a-SiO₂ slab with 4.1 surface OH per nm², reaction O-H* + Ru(EtCp)2 → O-Ru(EtCp)* + EtCpH (Ru(EtCp)2 = bis(ethylcyclopentadienyl)ruthenium) at a full inhibitor layer of 1,3-diisopropylimidazol-2-ylidene (bound by IiPr + H* → C9H17N2*; 0.7 per nm²), 1.45 nm² periodic slab model | r2SCAN+rVV10 (remark: not checked against measurements; one patch of a glass that a learned potential made; the slab has a lower form) | apparent activation energy relative to the separated reactants: 0.97 eV | activation energy from the adsorbed state: 1.88 eV | reaction energy with the products still adsorbed, referenced to the separated reactants: 0.19 eV | energy of the separated products relative to the separated reactants: 2.09 eV
amorphous HfO2 with 6.7 OH per nm², reaction MoO2Cl2 → MoO2Cl* + Cl* at a full inhibitor layer of butylphosphonic acid (bound by BuPO3H2 + OH* → PC4H10O3* + H2O; 3.3 per nm²), 1.19 nm² cell | ωB97M-V//r2SCAN+rVV10 (remark: not checked against measurements; an unconfirmed saddle; one patch of a glass that a learned potential made) | apparent activation energy relative to the separated reactants: -0.19 eV | activation energy from the adsorbed state: 0.65 eV | transition-state energy difference between the inhibited and uninhibited surfaces (inhibited − uninhibited, each at its best site): 1.42 eV
amorphous MoO3 with 4.1 OH per nm² (a model of molybdenum's native oxide), reaction O-H* + Ru(tmm)(CO)3 → O-Ru(CO)3(tmm·H)* (Ru(tmm)(CO)3 = tricarbonyl(trimethylenemethane)ruthenium) at a full inhibitor layer of 3-hexyne (bound by hexyne + H* → C6H11*; 2.7 per nm²), less one molecule per cell,, 1.46 nm² cell | HSE06-D3(BJ)//r2SCAN+rVV10 (remark: not checked against measurements; a surface atom is drawn up, over an unknown barrier; an unconfirmed saddle; one patch of a glass that a learned potential made) | apparent activation energy relative to the separated reactants: 0.95 eV | activation energy from the adsorbed state: 1.77 eV | transition-state energy difference between the inhibited and uninhibited surfaces (inhibited − uninhibited, each at its best site): 0.97 eV
bare W(110) slab, reaction [C3H8N]* + HfCl4 → Cl* + [C3H8N]HfCl3* at a full inhibitor layer of trimethylamine (bound by NMe3 → C3H8N* + ½ H2; 3.4 per nm²), 1.48 nm² periodic slab model | r2SCAN+rVV10 (remark: not checked against measurements; includes a rearrangement of the surface; the top may be a constrained point on the way into the layer) | apparent activation energy relative to the separated reactants: 0.21 eV | activation energy from the adsorbed state: 0.72 eV
hydroxylated monoclinic ZrO₂(-111) facet bearing 4.5 bridging OH groups per square nanometer, reaction MoCl5 → MoCl4* + Cl* at a full inhibitor layer of acetylacetone (enol) (bound by Hacac + OH* → C5H7O2* + H2O; 3.0 per nm²), 1.33 nm² periodic slab model | rev-vdW-DF2//r2SCAN+rVV10 (remark: not checked against measurements; an unconfirmed saddle) | apparent activation energy relative to the separated reactants: 0.60 eV | transition-state energy difference between the inhibited and uninhibited surfaces (inhibited − uninhibited, each at its best site): 3.08 eV
bare Ru(0001) slab, reaction [C2H3O2]* + AlMe3 → Me* + [C2H3O2]AlMe2* (AlMe3 = trimethylaluminium) at a full inhibitor layer of acetic acid (bound by AcOH → C2H3O2* + ½ H2; 7.6 per nm²), 1.57 nm² periodic slab model | optB88-vdW//r2SCAN+rVV10 (remark: not checked against measurements) | apparent activation energy relative to the separated reactants: 0.96 eV | activation energy from the adsorbed state: 1.74 eV
a-Al₂O₃ slab with 7.2 surface OH per nm², reaction O-H* + MoO2Cl2 → O-MoO2Cl* + HCl at a full inhibitor layer of butyl(dimethylamino)dimethylsilane (bound by SiMe2(nBu)(NMe2) + H* → SiC6H15* + C2H7N; 2.7 per nm²), 1.11 nm² periodic slab model | HSE06-D3(BJ)//r2SCAN+rVV10 (remark: not checked against measurements; one patch of a glass that a learned potential made; the slab has a lower form) | apparent activation energy relative to the separated reactants: 1.23 eV | activation energy from the adsorbed state: 1.78 eV | reaction energy with the products still adsorbed, referenced to the separated reactants: 0.93 eV | energy of the separated products relative to the separated reactants: 0.52 eV
bare TiN(100), reaction [CH3O]* + Ru(dmbd)(CO)3 → [CH3O]Ru(dmbd)(CO)2* + CO (Ru(dmbd)(CO)3 = tricarbonyl(2,3-dimethylbutadiene)ruthenium) at a full inhibitor layer of trimethoxy(propyl)silane (bound by Si(nPr)(OMe)3 → SiC5H13O2* + CH3O*; 1.7 per nm²), less one molecule per cell,, 1.78 nm² cell | optB88-vdW//r2SCAN+rVV10 (remark: not checked against measurements; from a constrained structure, not a true saddle; its electronic state is in doubt; the constraint may raise the top) | apparent activation energy relative to the separated reactants: 0.87 eV | activation energy from the adsorbed state: 2.45 eV
SiOCN (amorphous, 11 at% H, model formula Si₄₀O₄₀N₁₈C₁₀H₁₄), reaction Si-C + H2O → Si-OH + H-C of one molecule with one Si-C bond, one typical site, d(Si–C) = 1.86 Å, ∠Si–C–X = 109°, 110° and 112° to this bond, attacked Si coordination 2 O + 1 N + 1 C, leaving C coordination 2 H + 2 Si | PBE0-D3(BJ) on r2SCAN+rVV10 geometries (remark: barely checked against measurements; the glass is a bond-switching model; probably about 0.2 eV too low, to judge by coupled cluster on molecules) | reaction barrier measured from the free molecule and the empty glass: 1.73 eV | activation energy relative to the molecule's lowest-energy state next to the bond: 2.47 eV
amorphous Si3N4 with 4.3 NH2 and 4.3 NH per nm², reaction [C2H3O2]* + TiCl4 → Cl* + [C2H3O2]TiCl3 at a full inhibitor layer of acetic acid (bound by AcOH + NH2* → C2H3O2* + NH3; 4.3 per nm²), less one molecule per cell,, 1.16 nm² cell | HSE06-D3(BJ)//r2SCAN+rVV10 (remark: not checked against measurements; its edge-sharing tetrahedra may be unusually reactive; one patch of a glass that a learned potential made; the slab has a lower form) | apparent activation energy relative to the separated reactants: 0.62 eV | activation energy from the adsorbed state: 2.15 eV | reaction energy with the products still adsorbed, referenced to the separated reactants: -0.53 eV | energy of the separated products relative to the separated reactants: 0.21 eV
bare Mo(110) slab, reaction Ru(EtCp)2 → Ru(EtCp)* + EtCp* (Ru(EtCp)2 = bis(ethylcyclopentadienyl)ruthenium) at a full inhibitor layer of 3-hexyne (bound by hexyne → C6H9* + ½ H2; 3.3 per nm²), 1.54 nm² periodic slab model | r2SCAN+rVV10 (remark: not checked against measurements; from a constrained structure, not a true saddle; the inhibitors move aside, over an unknown barrier) | apparent activation energy relative to the separated reactants: 5.52 eV | activation energy from the adsorbed state: 6.34 eV | transition-state energy difference between the inhibited and uninhibited surfaces (inhibited − uninhibited, each at its best site): 8.01 eV
bare Cu(111) slab, reaction Ru(tmm)(CO)3 → Ru(CO)3* + tmm* (Ru(tmm)(CO)3 = tricarbonyl(trimethylenemethane)ruthenium) at a full inhibitor layer of aniline (bound by aniline → C6H6N* + ½ H2; 5.4 per nm²), 1.48 nm² periodic slab model | optB88-vdW//r2SCAN+rVV10 (remark: not checked against measurements; a structure isn't fully relaxed; a surface atom is drawn up, over an unknown barrier; from a constrained structure, not a true saddle; its electronic state is in doubt) | apparent activation energy relative to the separated reactants: 2.87 eV | activation energy from the adsorbed state: 3.33 eV | transition-state energy difference between the inhibited and uninhibited surfaces (inhibited − uninhibited, each at its best site): 2.97 eV